DFT results

rev-vdW-DF2 predicts that the band of the Zn-C stretch of CH2 bonded to C and Zn (mixed with the bend of OH bonded to Hf and Si; one mode per cell) at the reacting site after the step Hf-O-H* + ZnEt2 → Hf-O-ZnEt* + C2H6 (earlier: HfCl4 binds at O-H and loses Cl as HCl, then H2O replaces the grafted group's Cl with OH, releasing HCl (three times)) on hydroxylated α-cristobalite SiO$_{2}$(101) (single silanols, 4.9 OH/nm²) (in-plane cell area of 1.6 nm²) (remark: not checked against measurements; the product may have lower forms; less sure, as it couples to atoms that were held) has an I$_{IR}$ per cell (E ⊥ surface) of 27 km/mol.